Task: estimate the PBEsol result for BaH$_{6}$OsSr (F$\bar{4}$3m).
Answer: hole conductivity effective mass (directional harmonic mean) 3.706 m0, VRH shear modulus G 24.62 GPa, modulus of elasticity (Hill average) 63.45 GPa, largest normal-mode wavenumber at the simulation cell's Brillouin-zone center 1876 1/cm, formation energy referenced to the Fm$\bar{3}$m phases of Ba$_{2}$OsH$_{6}$ and Sr$_{2}$OsH$_{6}$ 12.01 meV atom⁻¹ and Poisson's ratio from the Hill-averaged bulk and shear moduli 0.289

Q: What does r²SCAN+D3(BJ)-ATM give for Ca$_{2}$O$_{3}$Zn (Pnma) (remark: doubtful)?
A: The hole conductivity effective mass (directional harmonic mean) is 3.858 m0.

Q: What does r²SCAN give for SrAg2Se2 (P-3m1)?
A: The hole conductivity effective mass (directional harmonic mean) is 0.303 m0, the VRH shear modulus G is 18.64 GPa, the modulus of elasticity (Hill average) is 50.05 GPa, the C11 is 85.12 GPa and the C12 is 38.79 GPa.

Q: What does PBEsol give for AlK$_{2}$LuO$_{4}$ (P2/m)?
A: The hole conductivity effective mass (directional harmonic mean) is 1.336 m0, the VRH shear modulus G is 63.14 GPa, the modulus of elasticity (Hill average) is 158.3 GPa, the Poisson's ratio from the Hill-averaged bulk and shear moduli is 0.254 and the longitudinal wave speed c$_{L}$ in a polycrystal is 5.937 km s⁻¹.

Task: estimate the r²SCAN result for AlGaSe$_{3}$SrTe (Aem2).
Answer: hole conductivity effective mass (directional harmonic mean) 0.692 m0

Task: estimate the r²SCAN+rVV10 result for ordered CaCu$_{2}$Se$_{1.5}$S$_{0.5}$ (Cm).
Answer: hole conductivity effective mass (directional harmonic mean) 0.358 m0 and formation energy referenced to the P$\bar{3}$m1 phases of CaCu$_{2}$S$_{2}$ and CaCu$_{2}$Se$_{2}$ 4.148 meV atom⁻¹

Task: estimate the mTASK result for GaNaP$_{2}$S$_{3}$Se$_{3}$ (P1) (remark: doubtful).
Answer: hole conductivity effective mass (directional harmonic mean) 1.472 m0

Task: estimate the r²SCAN result for BaMgO$_{8}$S$_{2}$ (R$\bar{3}$).
Answer: hole conductivity effective mass (directional harmonic mean) 2.867 m0

Task: estimate the PBEsol result for BaRaTe$_{6}$ (P$\bar{4}$) (remark: doubtful).
Answer: hole conductivity effective mass (directional harmonic mean) 0.496 m0

Q: What does r²SCAN give for GeNa$_{2}$PbSe$_{4}$ (Cm)?
A: The hole conductivity effective mass (directional harmonic mean) is 0.764 m0.

Task: estimate the PBEsol result for Fr2LiScBr2Cl4 (I4/mmm).
Answer: hole conductivity effective mass (directional harmonic mean) 1.193 m0, VRH shear modulus G 11.00 GPa, modulus of elasticity (Hill average) 28.32 GPa, C11 43.71 GPa and C12 6.06 GPa

Task: estimate the r²SCAN result for ordered Cs$_{0.2}$Rb$_{0.8}$I$_{0.8}$Cl$_{0.2}$ (Immm).
Answer: hole conductivity effective mass (directional harmonic mean) 1.426 m0, largest normal-mode wavenumber at the simulation cell's Brillouin-zone center 104.1 1/cm and formation energy referenced to the Immm phases of CsRb$_{4}$I$_{5}$ and CsRb$_{4}$Cl$_{5}$ 13.24 meV atom⁻¹